Calculated properties

With RPBE//rev-vdW-DF2, we obtain for the reaction BH2OC(CH3)(CHC(CH3)(O))* → acac* + BH2* on Rh(100) (acac: acetylacetonate) (remark: further bonds break past the saddle) an energy of the activated complex relative to the reactant in the gas phase of 0.62 eV.
Calculations on the reaction Ir(cod)(Cp)* → Ir(cyclo[CCH2CH2CHCHCH2CH2CH])(Cp)* + H* on Ir(211) (cod: 1,5-cyclooctadiene) with RPBE//rev-vdW-DF2 (remark: the barrier may be far too high, as the path may not begin at the reactant's lowest pose) yield an energy of the activated complex relative to the reactant in the gas phase of -0.15 eV.
Calculations on the reaction Ru(acac)2(CO)2* → Ru(CH3C(O)CHC(CH2)O)(acac)(CO)2* + H* on Ru(0001) precovered with 4.4 C2H5 per nm² (1.59 nm² cell, acac: acetylacetonate) with optB88-vdW//rev-vdW-DF2 (remark: the same calculation in rev-vdW-DF2 missed its lab check on clean surfaces' barriers; the layer rearranges into a higher form than its reference, and a lower one may exist; the search may have missed a lower arrangement of the layer; any barrier to entering the layer is left out) yield an energy of the activated complex relative to the reactant in the gas phase of -1.62 eV.
Calculations on Si3H8* → SiH3SiH2SiH2* + H* on Si-terminated C54-TiSi2(111) with preadsorbed C6H6 at 1.7 nm⁻² (supercell area of 1.82 nm²) with rev-vdW-DF2 (remark: this method missed its lab check on clean surfaces' barriers; the saddle is mainly another motion than the bond's breaking) yield an energy of the activated complex relative to the reactant in the gas phase of -0.97 eV.
Calculations on the elementary step CH3OH* → CH3* + OH* over Mo(110) in the presence of 3.6 preadsorbed PF3 species per nm² (supercell area of 1.12 nm²) with RPBE//rev-vdW-DF2 (remark: any barrier to entering the layer is left out) yield an energy of the activated complex relative to the reactant in the gas phase of 0.76 eV.
With r2SCAN+rVV10//rev-vdW-DF2, we obtain for the reaction AlI3* → AlI2* + I* on Al/Sc-terminated Al3Sc(111) precovered with 2.5 acac per nm² (2.03 nm² cell, acac: acetylacetonate) (remark: the same calculation in rev-vdW-DF2 missed its lab check on clean surfaces' barriers; the layer rearranges into a higher form than its reference, and a lower one may exist; any barrier to entering the layer is left out) an energy of the activated complex relative to the reactant in the gas phase of -1.62 eV.
Calculations on the reaction Ni(dmap)2* → Ni(dmap)* + dmap* on Al/Ni-terminated NiAl(110) precovered with 1.8 dmap per nm² (1.64 nm² cell, dmap: 1-dimethylamino-2-propoxide) with r2SCAN+rVV10//rev-vdW-DF2 (remark: the same calculation in rev-vdW-DF2 missed its lab check on clean surfaces' barriers; the layer rearranges into a higher form than its reference, and a lower one may exist; the search may have missed a lower arrangement of the layer; any barrier to entering the layer is left out; DFT didn't follow the whole path) yield an energy of the activated complex relative to the reactant in the gas phase of -0.28 eV.
With optB88-vdW//rev-vdW-DF2, we obtain for the reaction Al(C2H5)3* → Al(C2H5)2* + C2H5* on Al-terminated γ-TiAl(110) precovered with 8.8 CH3 per nm² (1.37 nm² cell) (remark: the same calculation in rev-vdW-DF2 missed its lab check on clean surfaces' barriers; the layer has a lower arrangement that the search missed; the surface itself rearranges; the search may have missed a lower arrangement of the layer; may include a further rebuilding of the surface; the layer is metastable) an energy of the activated complex relative to the reactant in the gas phase of 0.81 eV.